DFT results

amorphous In-Zn-O with In:Zn = 1:2, O atom (bonded to 1 In and 3 Zn; 2.88 Å from the defect) at interstitial H (charge -1; as H on metal; nearest metals Zn at 1.6 Å, In at 2.3 Å, In at 2.5 Å, Zn at 2.8 Å and In at 3.1 Å) by LAK on r²SCAN geometries (remark: such values missed their lab check; a learned potential made the glass; the structure isn't a minimum in HSE06; usually not the lowest form at this charge; includes a lasting rearrangement of the glass) => C_Q (e²qQ/h) of ¹⁷O 2.30 MHz
CHC(O)CHC(C)O adsorbed on the Mo(111) surface by rev-vdW-DF2 (remark: this method missed its lab check) => reaction energy to form it from the gases CH4, H2O and H2 3.70 eV
a-InGaZnO (In:Ga:Zn = 3:1:2), In atom (bonded to 5 O; 2.61 Å from the defect) at an O vacancy holding two H (charge +2; as one H on metal and a hydroxyl; the missing O was bonded to 1 In, 1 Ga and 2 Zn; nearest metals Zn at 1.7 Å, Ga at 2.0 Å, Zn at 2.1 Å, In at 3.0 Å and Ga at 3.4 Å) by HSE06 on r²SCAN geometries (remark: such values missed their lab check, which had only other elements; a learned potential made the glass; includes a lasting rearrangement of the glass) => ¹¹⁵In NQCC (C_Q) -258 MHz
CH2 adsorbed on the Ru(10-15) surface by r²SCAN+rVV10//rev-vdW-DF2 (remark: the same calculation in rev-vdW-DF2 missed its lab check) => formation energy w.r.t. CH4(g) + H2(g) 0.31 eV
scission of CH3NCH* into CH3NC* and H* on the (100) face of the δ phase of Ni2Si terminated by Ni (axes b < a < c) by RPBE//rev-vdW-DF2 => energy barrier for the surface reaction from the adsorbed initial state 1.12 eV
α-cristobalite-type SiO2(101) with a surface fluorine concentration of 4.9 × 10¹⁸ atoms m⁻², N atom (bonded to H and 2 C, and to Si of the surface) of intact adsorbed HNMe2, coverage 0.61 per nm² by r²SCAN on r²SCAN+rVV10 geometries => ground-state partial charge on N from Bader analysis -1.24 e, Bader charge of N with the core hole (hole charge included) -1.23 e, adsorbate Bader electron gain in the core-hole state (overstates charge transfer) 0.12
H/Si(100)-(2×1) with one H at each end of every dimer, reaction Si-H* + SiH3(NSi2H6) → Si-SiH3* + disilazane (ligand exchange on a hydrogen-ended surface), 1.18 nm² cell by transition-state theory on rev-vdW-DF2//r²SCAN+rVV10 (remark: not checked against measurements) => common logarithm of the reaction rate in s⁻¹ per open site under 1 Torr of reactant gas at 100 °C -15.4, common logarithm of the reaction rate in s⁻¹ per open site under 1 Torr of reactant gas at 200 °C -12.1, common logarithm of the reaction rate in s⁻¹ per open site under 1 Torr of reactant gas at 300 °C -10.0, common logarithm of the reaction rate in s⁻¹ per open site under 1 Torr of reactant gas at 400 °C -8.5, common logarithm of the rate coefficient in s⁻¹ for reaction from the adsorbed state at T = 100 °C -9.1, common logarithm of the rate coefficient in s⁻¹ for reaction from the adsorbed state at T = 200 °C -4.6
AlN(0001) surface terminated by NH2 on three quarters of the top Al and by NH3 on the remaining quarter, reaction N-H* + Mo(cht)(CO)3 → N-Mo(CO)3(cht·H)* (Mo(cht)(CO)3 = tricarbonyl(cycloheptatriene)molybdenum), 1.00 nm² cell, gas at 10 Pa by transition-state theory on r²SCAN+rVV10 (remark: this method missed its lab check on sticking probabilities; the polar slab has an unscreened field; the product can fall back, so it assumes a further step that takes 1 s; with estimated vibrations) => log10(net TOF / s⁻¹) at 150 °C, without competing reactions -28.3, log10(net TOF / s⁻¹) at 250 °C, without competing reactions -25.6, log10(net TOF / s⁻¹) at 350 °C, without competing reactions -23.7, log10(net TOF / s⁻¹) at 450 °C, without competing reactions -22.4
a-InGaZnO (In:Ga:Zn = 1:1:4), H atom (neighbours Ga at 1.56 Å (which has 3 O); nearest O at 2.71 and 2.82 Å) at an O vacancy holding one H (charge -1; as H on metal; the missing O was bonded to 1 Ga and 3 Zn; nearest metals Ga at 1.7 Å, Zn at 2.0 Å, Zn at 2.5 Å, Zn at 2.6 Å and Zn at 3.3 Å) by HSE06 on r²SCAN geometries (remark: such values missed their lab check, which had only other elements; a learned potential made the glass; it may ionize in a larger cell; metals trap two of the electrons, and in HSE06 such forms are almost never as stable as charge +1; includes a lasting rearrangement of the glass) => ²H quadrupolar coupling constant (C_Q) 0.077 MHz, EFG asymmetry parameter η 0.10
gaseous CF3COOH, name: trifluoroacetic acid by r²SCAN-D4//ωB97X-D3(BJ) (remark: this method's mean absolute error is over its lab check's limit) => ionisation energy (vertical) 11.50 eV
V_O in low-density a-InGaZnO4 (5.53 g/cm³), 168-atom sample no. 8 by HISS (remark: a learned potential made the glass; not checked against measurements) => effective long-range hopping barrier with the deepest site as energy zero, charge +2 1.50 eV
hydrogen-passivated germanium (110) surface outside the reaction site, reaction SiH2Cl* → SiH* + HCl(g) (elimination from an adsorbed fragment; the group's Cl leaves with one of its own H atoms) at two bonded surface atoms (Ge-SiH2Cl and Ge-H), 1.36 nm² cell by transition-state theory on ωB97M-V//r²SCAN+rVV10 with a CCSD(T) cluster correction (remark: not checked against measurements; the products lie above the transition state) => log10[k(300 °C)/s⁻¹] -13.9, log10[k(400 °C)/s⁻¹] -9.9, log10[k(500 °C)/s⁻¹] -6.9